formula  space group  case  functional  d_min(Be–Be) at peak stress (neighbor pairs of the unstrained lattice) [Å]  largest separation of initially neighboring beryllium atoms at the highest stress reached [Å]
hexagonal Be  P63/mmc, no. 194  shear plane (0001), shear direction [2-1-10], remaining stresses zero  r²SCAN  2.13  2.43